Simulation summary

rev-vdW-DF2//r2SCAN+rVV10 predicts that the reaction NH2* → NH* + H* (decomposition of an adsorbed fragment; the group's H moves to a surface Ge atom that is three or more bonds from its site, and its N atom bonds to a surface Ge atom that is bonded to its site) at the two atoms of one dimer (Ge-NH2 and Ge-H) on clean Ge(001)-(2×1) apart from the reaction site (surface cell area 2.56 nm²) (remark: r2SCAN+rVV10 missed its lab check on barriers) has an activation energy of 1.73 eV and a reverse barrier height with respect to an intermediate of 1.23 eV.
ωB97M-V//r2SCAN+rVV10 gives the reaction O-WF5* + H2 → O-WHF4* + HF (co-reactant's ligand exchange; following O-H* + WF6 → O-WF5* + HF; the grafted W is bonded to one O of the surface) on low-cristobalite SiO2(101) with 4.9 single silanol groups per square nanometre (surface cell area 1.63 nm²) (remark: r2SCAN+rVV10 missed its lab check on barriers) an E_a from the adsorbed state of 1.80 eV, an E_TS relative to separated reactants of 1.71 eV, a ΔE‡_rev (adsorbed products) of 0.93 eV and an effective energy barrier including the desorption step (largest climb from any state to any later state) of 1.80 eV.
HSE06-D3(BJ)//r2SCAN+rVV10 with a ωB97M-V cluster correction gives the reaction N-H* + N-Sn(NMe2)3* → (N)2Sn(NMe2)2* + HNMe2 (later ligand exchange; following N-H* + Sn(NMe2)4 → N-Sn(NMe2)3* + HNMe2; the grafted Sn is bonded to one NH of the surface) on β-Si3N4(0001) with 6.0 NH2 and 6.0 NH per nm² (1.50 nm² cell) (remark: r2SCAN+rVV10 missed its lab check on barriers; may be largely strain) an activation energy of 1.44 eV and a ΔE‡_rev (adsorbed products → TS) of 1.18 eV.
r2SCAN+rVV10 gives the etch step (*Si)(*SiH)2SiH + F(g) → (*Si)(*SiH)2Si• + HF(g) (F• taking H) on Si(110), with one H on each top Si atom (1.25 nm² cell) (remark: this method missed its lab check on barriers; a lower path may exist; no saddle was found; semilocal DFT tends to lower or remove radicals' barriers) a reaction barrier relative to the initial structure of the pathway of 0.00 eV and an overall E_a (max. rise from any state to a later one, incl. desorption) of 0.20 eV.